Simulation summary

polar orthorhombic (Pca21) Hf0.5Zr0.5O2 with Ga on 6.25% of the cation sites and compensating vacancies on 1.56% of the O sites, (001) film at 0% biaxial strain, one quasi-random Hf15Zr15Ga2O63 cell, lowest unconstrained path found for polarization reversal in 32 formula units | r2SCAN+rVV10 (remark: not checked against measurements) | ferroelectric switching energy barrier 28.9 meV per formula unit
polar orthorhombic (Pca21) Hf0.5Zr0.5O2 with Ce on 6.25% of the cation sites, (001) film at +2% biaxial strain, one quasi-random Hf15Zr15Ce2O64 cell, uniform polarization reversal with the polar and spacer layers swapping roles | r2SCAN+rVV10 (remark: not checked against measurements; the path passes a structure below both polar states) | ferroelectric switching energy barrier 17.2 meV per formula unit
Al- and Nb-codoped o-HfO$_2$ (Pca2₁), Al at 6.25% and Nb at 6.25% of the cation sublattice, 0 GPa, one Hf$_{28}$Al$_2$Nb$_2$O$_{64}$ quasirandom supercell, spatially uniform +P to −P switching, tetragonal pathway | r2SCAN+rVV10 (remark: not checked against measurements; the tetragonal structure is distorted) | ferroelectric switching energy barrier 48.9 meV per formula unit | reaction energy of polarization switching, E$_{final}$ − E$_{initial}$, without dopant rearrangement 3.4 meV per formula unit | c-axis spontaneous polarization, half the polarization change on switching 49.5 μC/cm²
lanthanum-doped wurtzite AlN (8.33% of cation sites) with dopants filling consecutive basal planes in turn, stress-free Al$_{44}$La$_4$N$_{48}$ supercell, lowest-barrier unconstrained polarization reversal pathway found in 48 f.u. | DFT-r2SCAN (remark: not checked against measurements) | ferroelectric switching energy barrier 67.0 meV per formula unit
wurtzite-type Al$_{0.75}$Sc$_{0.25}$N with gallium substituted on 16.7% of the cation sites, fully relaxed, one Al$_{28}$Sc$_{12}$Ga$_8$N$_{48}$ SQS, uniform switching through the layered hexagonal (P6_3/mmc) structure | DFT (LDA) (remark: not checked against measurements) | ferroelectric switching energy barrier 127.4 meV per formula unit | reaction energy of polarization switching, E$_{final}$ − E$_{initial}$, without dopant rearrangement 4.3 meV per formula unit
polar Pca2₁ phase of Hf$_{0.5}$Zr$_{0.5}$O$_2$ with 3.12 cat.% Sr and compensating vacancies on 1.56% of O sites, all stresses relaxed to zero, one SQS model Zr$_{16}$Hf$_{15}$SrO$_{63}$, homogeneous (not domain-wall) switching with polar and spacer layers swapped | DFT (LDA) (remark: not checked against measurements) | ferroelectric switching energy barrier 52.2 meV per formula unit | reaction energy of polarization switching, E$_{final}$ − E$_{initial}$, without dopant rearrangement 21.9 meV per formula unit | c-axis spontaneous polarization, half the polarization change on switching 51.7 μC/cm²
polar orthorhombic (Pca21) HfO2 with La on 6.25% of the cation sites and F on 3.12% of the anion sites, stress-free, one quasi-random Hf30La2O62F2 cell, uniform polarization reversal through the tetragonal structure | DFT-r2SCAN (remark: not checked against measurements; the tetragonal structure is distorted) | ferroelectric switching energy barrier 66.4 meV per formula unit | reaction energy of polarization switching, E$_{final}$ − E$_{initial}$, without dopant rearrangement 14.7 meV per formula unit | c-axis spontaneous polarization, half the polarization change on switching 46.6 μC/cm²
polar orthorhombic (Pca21) Hf0.5Zr0.5O2 with La on 6.25% of the cation sites and compensating vacancies on 1.56% of the O sites, (111) film at -1% biaxial strain, one quasi-random Hf15Zr15La2O63 cell, lowest unconstrained path found for polarization reversal in 32 formula units | DFT (LDA) (remark: not checked against measurements) | ferroelectric switching energy barrier 35.7 meV per formula unit
polar Pca2₁ phase of ZrO$_2$ with 18.8 cat.% Sc and compensating vacancies on 4.69% of O sites, 0 GPa, one Zr$_{26}$Sc$_6$O$_{61}$ quasirandom supercell, spatially uniform +P to −P switching, tetragonal pathway | HSE06 on r2SCAN+rVV10 geometries (remark: not checked against measurements; a more distorted form of the stress-free polar phase is lower) | ferroelectric switching energy barrier 18.5 meV per formula unit
charge-compensated Mo-doped polar orthorhombic ZrO$_2$ (Pca2_1) with Mo on 12.5% and vacancies on 6.25% of the cation sites, 0 GPa, one Zr$_{26}$Mo$_4$O$_{64}$ quasirandom supercell, spatially uniform +P to −P switching, tetragonal pathway | DFT-r2SCAN (remark: not checked against measurements; the tetragonal structure is distorted) | ferroelectric switching energy barrier 92.5 meV per formula unit | reaction energy of polarization switching, E$_{final}$ − E$_{initial}$, without dopant rearrangement 53.9 meV per formula unit | c-axis spontaneous polarization, half the polarization change on switching 38.4 μC/cm²
polar orthorhombic (Pca21) ZrO2 with Yb on 6.25% of the cation sites and compensating vacancies on 1.56% of the O sites, stress-free, one quasi-random Zr30Yb2O63 cell, lowest unconstrained path found for polarization reversal in 32 formula units | DFT (LDA) (remark: not checked against measurements) | ferroelectric switching energy barrier 21.5 meV per formula unit
orthorhombic Pca2_1 ZrO$_2$:Sc (6.25% of cation sites) with compensating vacancies on 1.56% and additional uncompensated vacancies on 1.56% of the O sites, zero stress, one Zr$_{30}$Sc$_2$O$_{62}$ SQS supercell, coherent switching, oxygen moving across the cation planes, Pbcm pathway | DFT-PBEsol (remark: not checked against measurements) | ferroelectric switching energy barrier 131.7 meV per formula unit | reaction energy of polarization switching, E$_{final}$ − E$_{initial}$, without dopant rearrangement 9.9 meV per formula unit | c-axis spontaneous polarization, half the polarization change on switching 66.1 μC/cm²
Ti-doped polar orthorhombic Hf$_{0.5}$Zr$_{0.5}$O$_2$ (Pca2₁) with Ti on 6.25% of cation sites, all stresses relaxed to zero, one SQS model Hf$_{15}$Zr$_{15}$Ti$_2$O$_{64}$, homogeneous (not domain-wall) switching with polar and spacer layers swapped | HSE06 on r2SCAN+rVV10 geometries (remark: not checked against measurements; may be too low, as this method's own top may lie elsewhere; another path to the same state is lower) | ferroelectric switching energy barrier 27.0 meV per formula unit
polar Pca2₁ phase of HfO$_2$ with 6.25 cat.% Al and compensating vacancies on 1.56% of O sites, +1% biaxially strained (111) film, disorder represented by a single Hf$_{30}$Al$_2$O$_{63}$ SQS, concerted polarization flip via Pbcm as the oxygens pass between cations from one side of their plane to the other | DFT-PBEsol (remark: not checked against measurements) | ferroelectric switching energy barrier 165.2 meV per formula unit | reaction energy of polarization switching, E$_{final}$ − E$_{initial}$, without dopant rearrangement 16.4 meV per formula unit | c-axis spontaneous polarization, half the polarization change on switching 73.1 μC/cm²
polar o-phase of Hf$_{0.5}$Zr$_{0.5}$O$_2$ (Pca2₁), (111) film, in-plane biaxial strain +2%, a single quasi-random Hf$_{16}$Zr$_{16}$O$_{64}$ configuration, best (lowest) unconstrained path found for reversing P in 32 f.u. | r2SCAN+rVV10 (remark: not checked against measurements; the saddle is unconfirmed) | ferroelectric switching energy barrier 8.8 meV per formula unit
polar orthorhombic (Pca21) HfO2 with Sc on 6.25% of the cation sites and compensating vacancies on 1.56% of the O sites, (001) film at -3% biaxial strain, one quasi-random Hf30Sc2O63 cell, uniform polarization reversal with the polar and spacer layers swapping roles | DFT (LDA) (remark: not checked against measurements) | ferroelectric switching energy barrier 64.0 meV per formula unit | reaction energy of polarization switching, E$_{final}$ − E$_{initial}$, without dopant rearrangement 20.7 meV per formula unit | c-axis spontaneous polarization, half the polarization change on switching 60.1 μC/cm²
Al–Ce co-doped polar o-phase Hf$_{0.5}$Zr$_{0.5}$O$_2$ (Pca2_1) with Al on 12.5% and Ce on 6.25% of cation sites, compensated by vacancies on 3.12% of O sites, zero stress, one Hf$_{13}$Zr$_{13}$Al$_4$Ce$_2$O$_{62}$ SQS supercell, coherent switching, oxygen moving across the cation planes, Pbcm pathway | r2SCAN+rVV10 (remark: not checked against measurements) | ferroelectric switching energy barrier 159.2 meV per formula unit | reaction energy of polarization switching, E$_{final}$ − E$_{initial}$, without dopant rearrangement -0.6 meV per formula unit | c-axis spontaneous polarization, half the polarization change on switching 83.9 μC/cm²
La- and Nb-codoped o-HfO$_2$ (Pca2₁), La at 3.12% and Nb at 3.12% of the cation sublattice, all stresses relaxed to zero, one SQS model Hf$_{30}$LaNbO$_{64}$, homogeneous (not domain-wall) switching with polar and spacer layers swapped | HSE06 on r2SCAN+rVV10 geometries (remark: not checked against measurements; may be too low, as this method's own top may lie elsewhere; another path to the same state is lower) | ferroelectric switching energy barrier 36.8 meV per formula unit
polar orthorhombic (Pca21) ZrO2 with Sc on 12.5% of the cation sites and Ta on 12.5% of the cation sites, stress-free, one quasi-random Zr24Sc4Ta4O64 cell, lowest unconstrained path found for polarization reversal in 32 formula units | r2SCAN+rVV10 (remark: not checked against measurements; the saddle is unconfirmed) | ferroelectric switching energy barrier 39.6 meV per formula unit
wurtzite AlN co-doped with Sr (4.17% of cation sites) and Sn (4.17% of cation sites), fully relaxed, one Al$_{44}$Sr$_2$Sn$_2$N$_{48}$ SQS, uniform switching through the layered hexagonal (P6_3/mmc) structure | DFT-PBEsol (remark: not checked against measurements) | ferroelectric switching energy barrier 231.2 meV per formula unit | reaction energy of polarization switching, E$_{final}$ − E$_{initial}$, without dopant rearrangement 7.3 meV per formula unit | c-axis spontaneous polarization, half the polarization change on switching 129.3 μC/cm²
wurtzite-type AlN with lanthanum substituted on 33.3% of the cation sites, -2% biaxially strained (0001) film, disorder represented by a single Al$_{32}$La$_{16}$N$_{48}$ SQS, concerted polarization flip through the flat-layered hexagonal structure | DFT (LDA) (remark: not checked against measurements; the saddle didn't fully converge) | ferroelectric switching energy barrier 335.9 meV per formula unit
polar orthorhombic (Pca21) ZrO2 with La on 6.25% of the cation sites, Ce on 3.12% of the cation sites and compensating vacancies on 1.56% of the O sites, stress-free, one quasi-random Zr29La2CeO63 cell, uniform polarization reversal with oxygen crossing the cation planes, through Pbcm | r2SCAN+rVV10 (remark: not checked against measurements) | ferroelectric switching energy barrier 120.8 meV per formula unit | reaction energy of polarization switching, E$_{final}$ − E$_{initial}$, without dopant rearrangement -1.0 meV per formula unit | c-axis spontaneous polarization, half the polarization change on switching 68.2 μC/cm²
wurtzite AlN with Mg on 25% of the cation sites and Ta on 12.5% of the cation sites, (0001) film at +2% biaxial strain, one quasi-random Al30Mg12Ta6N48 cell, uniform polarization reversal through the layered hexagonal structure | DFT-r2SCAN (remark: not checked against measurements) | ferroelectric switching energy barrier 113.3 meV per formula unit | reaction energy of polarization switching, E$_{final}$ − E$_{initial}$, without dopant rearrangement -0.7 meV per formula unit | c-axis spontaneous polarization, half the polarization change on switching 110.9 μC/cm²
C-doped polar orthorhombic Hf$_{0.5}$Zr$_{0.5}$O$_2$ (Pca2₁) with C on 3.12% of cation sites, no applied stress, one quasirandom Zr$_{16}$Hf$_{15}$CO$_{64}$ supercell, lowest-energy route found for polarity inversion of 32 f.u., path unconstrained | HSE06 on r2SCAN+rVV10 geometries (remark: not checked against measurements) | ferroelectric switching energy barrier 62.5 meV per formula unit